{"formula": "orthorhombic SrHf₄N₆", "sg": "Cmcm", "xc": "DFT-HSE06", "calculated band gap [eV]": 1.35}